Computed values

1. LuLaGeI2, 2D slab, -1.2% in-plane biaxial strain: GGA-PBEsol (remark: doubtful: the gap is so narrow that the bands may be crossed or inverted) calculated minimum direct band gap 0.338 eV
2. AlGa5As6 [R3, No. 146], biaxial ε_∥ = +3.6%, (0001) plane: r²SCAN calculated band-gap energy 0.51 eV
3. GeSi2 [P-3m1], +1.2% uniaxial strain along [1-100]: GFN1-xTB (tight binding) calculated band-gap energy 0.42 eV
4. Ti2TaVSe8 [Cmm2]: r²SCAN density of electronic states g(E) within roughly 0.4 eV on either side of the Fermi level 0.414 states/eV per atom, spin polarisation in the vicinity of the Fermi level 57.43 %, largest atomic spin magnetic moment 1.714 Bohr magnetons
5. MoWO2S2 [P-6m2, No. 187]: DFT-LDA average volume per atom 14.0 A^3/atom
6. P2Se3, sheet, +2% uniaxial strain in its plane, at right angles to a shortest lattice vector, other dimensions held: GGA-PBE (remark: doubtful: it relaxed to a cell whose proportions differ from the given one's by over 8%) electron band mass 1.29 m_0
7. wurtzite MgS [P63mc]: r2SCAN+D3(BJ)-ATM ε_s 6.2; vs lab value: MgS (rock salt, Fm-3m): static permittivity = 11
8. rutile SnO2 [P42/mnm], +1.2% shear strain between [001] and [100]: GGA-PBEsol wavenumber of the lowest-lying optical phonon at the Brillouin zone centre (negative if imaginary) 102.6 cm-1
9. Mg3Sb2P4 [P-43m, No. 215], biaxial ε_∥ = +2.4%, (001) plane: r²SCAN (remark: without LO-TO splitting) top zone-centre optical mode 319 cm-1
10. NiRb2Te2 [Immm, No. 71], uniaxial strain ∥ [010]: +2%: MACE-MPA-0 (machine-learned potential) average volume per atom 35.2 A^3/atom
11. VTa3N4O4 [Cm, No. 8], +3% uniaxial deformation along [010], cell otherwise fixed: GGA-PBEsol E_strain 11.59 meV per atom, tension-positive uniaxial stress 9.991 GPa
12. NiPrO3 [Pnma, No. 62]: r²SCAN (remark: 4f levels left out) calculated E_g sampled on the k-grid (possibly larger than the full-zone gap, set to 0 when less than 0.1 eV) 0.00 eV
13. Ti2ZrN3 [P-3m1, No. 164]: rev-vdW-DF2 density of electronic states g(E) within roughly 0.2 eV on either side of the Fermi level 0.367 states/eV per atom
14. HfSe2 [P-3m1, No. 164], in the HfS2 lattice: PBE+D3(BJ) wavenumber of the lowest-lying optical phonon at the Brillouin zone centre (negative if imaginary) 114.8 cm-1
15. Ge2SbGaTe5 [P3m1, No. 156], biaxially strained by +1.6% in the (0001) plane, cell otherwise fixed: rev-vdW-DF2 density of electronic states g(E) within roughly 0.2 eV on either side of the Fermi level 0.282 states/eV per atom, E_strain 4.171 meV per atom, direction-averaged in-plane stress σ_ip (positive for tension) 1.463 GPa
16. Co2W2CS [Pmn21, No. 31]: GGA-PBE cell parameter a 3.914 Å, lattice constant b 5.239 Å, unit-cell edge length c 6.770 Å, theoretical density 12.67 g/cc, avg. NN distance r_NN 2.031 Å, distance from cobalt to the closest atom in its first coordination shell 1.899 Å